Calculated properties

Calculations on adsorbed Mn2(CO)10 on alpha-cristobalite SiO2(101), 4.9 single SiOH/nm² (coverage 0.61 per nm², intact) with RPBE-D3//r²SCAN+rVV10 (remark: the same calculation in r2SCAN+rVV10 missed its lab check) yield an energy of adsorption, negative when adsorption is favorable of -0.58 eV. Calculations on CF2 adsorbed on Si(100)-(2×1), with one Cl on each dimer atom (coverage 0.85 per nm², intact) with RPA@PBEsol//r²SCAN+rVV10 (remark: not checked against measurements; at best metastable, as a reacted form is lower in r2SCAN+rVV10) yield an energy of adsorption, negative when adsorption is favorable of -0.08 eV.